trigonal Cd5TeSe4 (P3m1, no. 156), (11-21) facet by r²SCAN+rVV10 → surface energy σ 0.5 J m⁻²
hexagonal actinium nitride (AcN) (P6_3mc, no. 186), (21-30) facet by r²SCAN+rVV10 → surface energy σ 0.9 J m⁻²
CaYIr4 (F-43m), (311) surface by DFT-r2SCAN → surface energy σ 1.9 J m⁻²
CsCl-type CoSi (Pm-3m), (211) surface by DFT-r2SCAN → surface energy σ 1.3 J m⁻²
trigonal Sr3Ga3SbSi2O14 (P321, no. 150), (10-10) facet by DFT-r2SCAN → surface energy σ 1.1 J m⁻²
monoclinic zinc zirconium niobium oxide (ZnZrNb2O8) (P2, no. 3), (111) facet by DFT-r2SCAN → surface energy σ 1.2 J m⁻²
tetragonal silver magnesium indium telluride (AgMg2InTe4) (I-42m, no. 121), (211) facet by r²SCAN+rVV10 → surface energy σ 0.5 J m⁻²
orthorhombic bismuth telluride (Bi3Te) (Pmm2, no. 25), (001) facet by r²SCAN+rVV10 → surface energy σ 0.3 J m⁻²
La2TiO5 (Pnma), (010) surface by DFT-r2SCAN → surface energy σ 0.8 J m⁻²
hexagonal platinum bismuth antimonide (Pt2BiSb) (P-6m2, no. 187), (0001) facet by r²SCAN+rVV10 → surface energy σ 0.8 J m⁻²
II-Ni4Nb2O9, (100) facet by r²SCAN+rVV10 → surface energy σ 1.4 J m⁻²
cubic lanthanum stannate (La2Sn2O7) (Fd-3m, no. 227), (211) facet by DFT-r2SCAN (remark: may be polar) → surface energy σ 1.8 J m⁻²
tetragonal intermetallic Hf2Al (I4/mcm, no. 140), (103) facet by DFT-PBEsol → surface energy σ 2.1 J m⁻²
Cs2NiO2 (I4/mmm), (110) surface by r²SCAN+U → surface energy σ 0.2 J m⁻²
hexagonal palladium bismuth telluride (Pd2BiTe) (P-6m2, no. 187), (10-10) facet by DFT-r2SCAN → surface energy σ 0.6 J m⁻²
tetragonal lithium nickel niobium oxide (LiNiNbO4) (P4_322, no. 95), (110) facet by DFT-r2SCAN → surface energy σ 0.9 J m⁻²